Task: estimate the LDA result for Cd2SnGeO6 (R3) (+2.4% biaxial strain in the (0001) plane).
Answer: calculated smallest direct gap 0.748 eV

Task: estimate the PBE result for wurtzite beryllium telluride.
Answer: elastic stiffness c33 132.5 GPa and elastic stiffness c44 33.40 GPa

Q: What does rev-vdW-DF2 give for hexagonal WSnSe₄ (P-6m2) (-2.4% biaxial strain in the (0001) plane)?
A: The mean atomic volume is 22.8 Å³ per atom.

Task: estimate the HSE06 result for a free-standing 2D crystal of WMoS₄ (-1.5% uniaxial strain in its plane, at right angles to a shortest lattice vector).
Answer: valence band maximum below the vacuum level 6.25 eV

Q: What does PBEsol give for tetragonal YAlN₂ (P4/mmm)?
A: The formation energy is -1.14 eV per atom.

Task: estimate the PBE result for trigonal Hg₃S₂Se (P3m1) (at 4 GPa).
Answer: lowest Γ-point phonon frequency excluding acoustic modes (imaginary reported as negative) 13.60 cm^-1

Q: What does GFN1-xTB (tight binding) give for Ge2Si9C (P3m1) (-0.8% biaxial strain in the (0001) plane)?
A: The mean atomic volume is 20.5 Å³ per atom.

Task: estimate the MACE-MPA-0 (machine-learned potential) result for monoclinic ScGaAl₂N₄ (Cm) (+1.6% biaxial strain in the (010) plane).
Answer: mean atomic volume 12.1 Å³ per atom